* PbGeAs₂ (I4̄2d, #122), at the lattice parameters of CdGeAs₂: GGA-PBEsol avg. NN distance r_NN 2.450 Å, mean Pb-site bond distance (CN = 4) 2.753 Å
* Sr2Ca2AsBiO (I4mm), +3% biaxial strain in the (110) plane, other dimensions held: r²SCAN avg. NN distance r_NN 2.811 Å, shortest bond length from Sr to its first coordination sphere 2.531 Å, longest Sr–neighbour distance in the first coordination sphere 3.534 Å
* tetraindium triselenide (Pnnm, #58), [010], [001] shear strain component = +3.6%: HSE avg. NN distance r_NN 2.713 Å, shortest bond length from In to its first coordination sphere 2.637 Å, longest In–neighbour distance in the first coordination sphere 3.575 Å
* Sr₂CaSnO (P4/mmm, #123), at the lattice parameters of Sr₂PbSnO: r²SCAN avg. NN distance r_NN 2.757 Å, mean Ca-site bond distance (CN = 2) 2.567 Å
* Ta₇Ni (I4/mmm, #139), at the lattice parameters of V₇Ni: r²SCAN avg. NN distance r_NN 2.543 Å, mean Ta-site bond distance (CN = 8) 2.560 Å
* Fe₂Pt₇ (P3̄1m, #162), ε = +1.5% along [0001], all other strain components zero: GGA-PBEsol avg. NN distance r_NN 2.689 Å, shortest bond length from Fe to its first coordination sphere 2.686 Å, longest Fe–neighbour distance in the first coordination sphere 2.740 Å
* In3GaP4 (I-42m), on the lattice of In3GaAs4: r²SCAN avg. NN distance r_NN 2.534 Å, mean P-site bond distance (CN = 4) 2.599 Å
* Ag₄InGa (Cmcm, #63), -1.5% biaxial strain in (100), no Poisson relaxation: r²SCAN avg. NN distance r_NN 2.758 Å, shortest bond length from Ga to its first coordination sphere 2.624 Å, longest Ga–neighbour distance in the first coordination sphere 2.897 Å